Calculated properties

[r2SCAN-D4/SMD//B3LYP-D4 with no outer waters] the aqueous conversion of [YF4(OH)(H2O)2]²⁻ (pentagonal bipyramidal, singlet) to [YF4(OH)(H2O)]²⁻ (octahedral, singlet), balanced by liquid water (remark: not checked against measurements): standard Gibbs energy change at 25 °C = -8.9 kJ/mol
[r2SCAN-D4/SMD//B3LYP-D4 with no outer waters] aqueous conversion of [Fe(C3H6NO3)(H2O)4]²⁺ (octahedral, sextet, ligand bound by 1 alcohol O and 1 carboxyl O, protonated at amine N) to [Fe(C3H7NO3)(OH)(H2O)4]²⁺ (octahedral, sextet, ligand bound by 1 carboxyl O, protonated at alcohol O and amine N), balanced by liquid water; ligand, in any protonation state: L-serinate (remark: not checked against measurements): standard Gibbs energy change at 25 °C = 11.9 kJ/mol
[r2SCAN-D4/SMD//B3LYP-D4 with no outer waters] aqueous conversion of [Zr(C2H3O2)(OH)3(H2O)2] (distorted octahedral, singlet, ligand bound by 1 carboxyl O) to [Zr(C2H3O2)(OH)3(H2O)] (octahedral, singlet, ligand bound by 2 carboxyl O), balanced by liquid water; ligand, in any protonation state: acetate (remark: not checked against measurements): standard Gibbs energy change at 25 °C = 5.5 kJ/mol
[r2SCAN-D4/SMD//B3LYP-D4 with no outer waters] aqueous conversion of [Y(C2O4)(H2O)7]⁺ (tricapped trigonal prismatic, singlet, ligand bound by 2 carboxyl O) to [Y(C2O4)(H2O)5]⁺ (capped trigonal prismatic, singlet, ligand bound by 2 carboxyl O), balanced by liquid water; ligand, in any protonation state: oxalate (remark: not checked against measurements): standard Gibbs energy change at 25 °C = -8.7 kJ/mol
[r2SCAN-D4/SMD//B3LYP-D4 with no outer waters] the aqueous conversion of [CoCl3(H2O)3]⁻ (distorted octahedral, quartet) to [CoCl3(H2O)]⁻ (tetrahedral, quartet), balanced by liquid water (remark: not checked against measurements): standard Gibbs energy change at 25 °C = -27.9 kJ/mol
[r2SCAN-D4/SMD//B3LYP-D4 with no outer waters] aqueous conversion of [Cu(SO4)(OH)(H2O)3]⁻ (square pyramidal, doublet, ligand bound by 1 sulfuryl O) to [Cu(SO4)(OH)(H2O)2]⁻ (square planar, doublet, ligand bound by 1 sulfuryl O), balanced by liquid water; ligand, in any protonation state: sulfate (remark: not checked against measurements): standard Gibbs energy change at 25 °C = 7.2 kJ/mol
[r2SCAN-D4/SMD//B3LYP-D4 with no outer waters] the aqueous conversion of [Bi(NH3)4(H2O)4]³⁺ (distorted dodecahedral, singlet) to [Bi(NH3)4]³⁺ (seesaw, singlet), balanced by liquid water (remark: not checked against measurements): standard Gibbs energy change at 25 °C = 13.6 kJ/mol
[ωB97M-V/SMD//B3LYP-D4 with no outer waters] aqueous conversion of [Y(C6H4O2)(H2O)7]⁺ (capped square antiprismatic, singlet, ligand bound by 2 phenolic O) to [Y(C6H4O2)(H2O)5]⁺ (pentagonal bipyramidal, singlet, ligand bound by 2 phenolic O), balanced by liquid water; ligand, in any protonation state: catecholate (remark: not checked against measurements): standard Gibbs energy change at 25 °C = -13.4 kJ/mol
[LC-ωPBE-D3(BJ)/SMD//B3LYP-D4 with no outer waters] the aqueous conversion of [LaF(OH)(H2O)6]⁺ (distorted dodecahedral, singlet) to [LaF(OH)(H2O)4]⁺ (octahedral, singlet), balanced by liquid water (remark: not checked against measurements): standard Gibbs energy change at 25 °C = -19.6 kJ/mol
[r2SCAN-D4/SMD//B3LYP-D4 with no outer waters] aqueous conversion of [Ag(C3H2O4)(H2O)2]⁻ (roughly seesaw, singlet, ligand bound by 2 carboxyl O) to [Ag(C3H2O4)(H2O)2]⁻ (T-shaped, singlet, ligand bound by 1 carboxyl O), ligand, in any protonation state: malonate (remark: not checked against measurements): standard Gibbs energy change at 25 °C = 0.3 kJ/mol
[ωB97M-V/SMD//B3LYP-D4 with no outer waters] the aqueous conversion of [Ta(H3SiO4)(OH)4(H2O)] (distorted octahedral, singlet, ligand bound by 1 O, protonated at O ×3) to [Ta(H3SiO4)(OH)4] (trigonal bipyramidal, singlet, ligand bound by 1 O, protonated at O ×3), balanced by liquid water; ligand, in any protonation state: silicate (remark: not checked against measurements): standard Gibbs energy change at 25 °C = 19.9 kJ/mol
[ωB97M-V/SMD//B3LYP-D4 with no outer waters] aqueous conversion of [FeCl3(H2O)2]⁻ (trigonal bipyramidal, quintet) to [FeCl3(H2O)3]⁻ (octahedral, quintet), H₂O(l) used to balance the equation (remark: not checked against measurements): standard Gibbs energy change at 25 °C = 17.7 kJ/mol
[r2SCAN-D4/SMD//B3LYP-D4 with no outer waters] aqueous conversion of [Mn(C3H4N2)(H2O)5]²⁺ (octahedral, sextet, ligand bound by 1 ring N, protonated at ring N) to [Mn(C3H4N2)(H2O)6]²⁺ (pentagonal bipyramidal, sextet, ligand bound by 1 ring N, protonated at ring N), balanced by liquid water; ligand, in any protonation state: pyrazole (remark: not checked against measurements): standard Gibbs energy change at 25 °C = 22.3 kJ/mol
[PBE0-D3(BJ)/SMD//B3LYP-D4 with no outer waters] aqueous conversion of [AlCl2(OH)(H2O)3] (octahedral, singlet) to [AlCl2(OH)(H2O)] (tetrahedral, singlet), H₂O(l) used to balance the equation (remark: not checked against measurements): standard Gibbs energy change at 25 °C = -10.9 kJ/mol
[ωB97M-V/SMD//B3LYP-D4 with no outer waters] aqueous conversion of [Ga(S2O3)(H2O)5]⁺ (octahedral, singlet, ligand bound by 1 S) to [Ga(S2O3)(H2O)4]⁺ (octahedral, singlet, ligand bound by 1 S and 1 sulfuryl O), balanced by liquid water; ligand, in any protonation state: thiosulfate (remark: not checked against measurements): standard Gibbs energy change at 25 °C = 3.3 kJ/mol
[LC-ωPBE-D3(BJ)/SMD//B3LYP-D4 with no outer waters] the aqueous conversion of [Sn(C2H3O2)(OH)3(H2O)2] (distorted octahedral, singlet, ligand bound by 1 carboxyl O) to [Sn(C2H4O2)(OH)4] (trigonal bipyramidal, singlet, ligand bound by 1 carboxyl O, protonated at carboxyl O), balanced by liquid water; ligand, in any protonation state: acetate (remark: not checked against measurements): standard Gibbs energy change at 25 °C = 9.5 kJ/mol
[PBE0-D3(BJ)/SMD//B3LYP-D4 with no outer waters] the aqueous conversion of [Cu(C2H7NO)(H2O)4]²⁺ (octahedral, doublet, ligand bound by 1 alcohol OH and 1 amine N, protonated at coordinated alcohol O) to [Cu(C2H7NO)(H2O)5]²⁺ (octahedral, doublet, ligand bound by 1 amine N, protonated at alcohol O), balanced by liquid water; ligand, in any protonation state: ethanolamine (remark: not checked against measurements): standard Gibbs energy change at 25 °C = 18.6 kJ/mol
[ωB97M-V/SMD//B3LYP-D4 with no outer waters] aqueous conversion of [AlF5(H2O)]²⁻ (octahedral, singlet) to [AlF5]²⁻ (trigonal bipyramidal, singlet), H₂O(l) used to balance the equation (remark: not checked against measurements): standard Gibbs energy change at 25 °C = -16.8 kJ/mol
[LC-ωPBE-D3(BJ)/SMD//B3LYP-D4 with no outer waters] the aqueous conversion of [Hf(SO4)(OH)2(H2O)3] (distorted octahedral, singlet, ligand bound by 1 sulfuryl O) to [Hf(SO4)(OH)2(H2O)2] (octahedral, singlet, ligand bound by 2 sulfuryl O), balanced by liquid water; ligand, in any protonation state: sulfate (remark: not checked against measurements): standard Gibbs energy change at 25 °C = 4.3 kJ/mol
[LC-ωPBE-D3(BJ)/SMD//B3LYP-D4 with no outer waters] aqueous conversion of [Ti(C2H7O7P2)(OH)(H2O)3]²⁺ (octahedral, singlet, ligand bound by 2 phosphoryl O, protonated at alcohol O and phosphoryl O ×3) to [Ti(C2H8O7P2)(OH)2(H2O)2]²⁺ (octahedral, singlet, ligand bound by 2 phosphoryl O, protonated at alcohol O and phosphoryl O ×4), balanced by liquid water; ligand, in any protonation state: 1-hydroxyethane-1,1-diphosphonate (remark: not checked against measurements): standard Gibbs energy change at 25 °C = 10.2 kJ/mol
[r2SCAN-D4/SMD//B3LYP-D4 with no outer waters] aqueous conversion of [Sn(OH)4(H2O)2] (distorted octahedral, singlet) to [Sn(OH)4] (tetrahedral, singlet), H₂O(l) used to balance the equation (remark: not checked against measurements): standard Gibbs energy change at 25 °C = 22.8 kJ/mol
[ωB97M-V/SMD//B3LYP-D4 with no outer waters] aqueous conversion of [Ni(C2O4)(H2O)4] (octahedral, triplet, ligand bound by 2 carboxyl O) to [Ni(C2O4)(H2O)3] (square pyramidal, triplet, ligand bound by 2 carboxyl O), balanced by liquid water; ligand, in any protonation state: oxalate (remark: not checked against measurements): standard Gibbs energy change at 25 °C = 25.4 kJ/mol
[PBE0-D3(BJ)/SMD//B3LYP-D4 with no outer waters] the aqueous conversion of [Ce(HSO4)(H2O)7]²⁺ (square antiprismatic, doublet, ligand bound by 1 sulfuryl O, protonated at sulfuryl O) to [Ce(HSO4)(H2O)7]²⁺ (capped square antiprismatic, doublet, ligand bound by 2 sulfuryl O, protonated at sulfuryl O), ligand, in any protonation state: sulfate (remark: not checked against measurements): standard Gibbs energy change at 25 °C = 10.2 kJ/mol
[r2SCAN-D4/SMD//B3LYP-D4 with no outer waters] aqueous conversion of [In(CH3S)(H2O)5]²⁺ (distorted octahedral, singlet, ligand bound by 1 thiol S) to [In(CH3S)(H2O)6]²⁺ (pentagonal bipyramidal, singlet, ligand bound by 1 thiol S), balanced by liquid water; ligand, in any protonation state: methanethiolate (remark: not checked against measurements): standard Gibbs energy change at 25 °C = 16.1 kJ/mol
[PBE0-D3(BJ)/SMD//B3LYP-D4 with no outer waters] aqueous conversion of [MoO2(C2H2O3)(OH)(H2O)]⁻ (distorted octahedral, singlet, ligand bound by 1 alcohol O and 1 carboxyl O) to [MoO2(C2H2O3)(OH)]⁻ (square pyramidal, singlet, ligand bound by 1 alcohol O and 1 carboxyl O), balanced by liquid water; ligand, in any protonation state: glycolate (remark: not checked against measurements): standard Gibbs energy change at 25 °C = -12.2 kJ/mol
[ωB97M-V/SMD//B3LYP-D4 with no outer waters] aqueous conversion of [SnF2(H2O)4]²⁺ (octahedral, singlet) to [SnF2(H2O)5]²⁺ (pentagonal bipyramidal, singlet), H₂O(l) used to balance the equation (remark: not checked against measurements): standard Gibbs energy change at 25 °C = 10.5 kJ/mol
[ωB97M-V/SMD//B3LYP-D4 with no outer waters] aqueous conversion of [Ge(OH)2(H2O)] (trigonal pyramidal, singlet) to [Ge(OH)2] (bent, singlet), H₂O(l) used to balance the equation (remark: not checked against measurements): standard Gibbs energy change at 25 °C = 2.5 kJ/mol
[PBE0-D3(BJ)/SMD//B3LYP-D4 with no outer waters] the aqueous conversion of [Al(C2H5NO2)(OH)(H2O)4]²⁺ (octahedral, singlet, ligand bound by 1 carboxyl O, protonated at amine N) to [Al(C2H5NO2)(OH)(H2O)3]²⁺ (trigonal bipyramidal, singlet, ligand bound by 1 carboxyl O, protonated at amine N), balanced by liquid water; ligand, in any protonation state: glycinate (remark: not checked against measurements): standard Gibbs energy change at 25 °C = 16.7 kJ/mol
[r2SCAN-D4/SMD//B3LYP-D4 with no outer waters] aqueous conversion of [Co(CO3)(H2O)4] (distorted octahedral, quartet, ligand bound by 2 O) to [Co(CO3)(H2O)3] (trigonal bipyramidal, quartet, ligand bound by 2 O), balanced by liquid water; ligand, in any protonation state: carbonate (remark: not checked against measurements): standard Gibbs energy change at 25 °C = 11.4 kJ/mol
[PBE0-D3(BJ)/SMD//B3LYP-D4 with no outer waters] aqueous conversion of [Pt(C2H7NO)(H2O)2]²⁺ (square planar, singlet, ligand bound by 1 alcohol OH and 1 amine N, protonated at coordinated alcohol O) to [Pt(C2H7NO)(H2O)3]²⁺ (square planar, singlet, ligand bound by 1 amine N, protonated at alcohol O), balanced by liquid water; ligand, in any protonation state: ethanolamine (remark: not checked against measurements): standard Gibbs energy change at 25 °C = 5.2 kJ/mol
[ωB97M-V/SMD//B3LYP-D4 with 12 explicit outer waters and a learned potential's vibrations] aqueous conversion of [Cu(C3H4N2)(H2O)2]⁺ (T-shaped, singlet, ligand bound by 1 ring N, protonated at ring N) to [Cu(C3H4N2)(H2O)3]⁺ (seesaw, singlet, ligand bound by 1 ring N, protonated at ring N), balanced by liquid water; ligand, in any protonation state: imidazole (remark: not checked against measurements; unsure by about 10 kJ/mol; a structure keeps a stray imaginary mode): standard Gibbs energy change at 25 °C = 15.0 kJ/mol
[r2SCAN-D4/SMD//B3LYP-D4 with no outer waters] aqueous conversion of [Fe(CN)3(H2O)3]⁻ (octahedral, quintet, ligand bound by 3 C) to [Fe(CN)3(H2O)3]⁻ (octahedral, singlet, ligand bound by 3 C), ligand, in any protonation state: cyanide (remark: not checked against measurements; a species may have a lower form): standard Gibbs energy change at 25 °C = -47.9 kJ/mol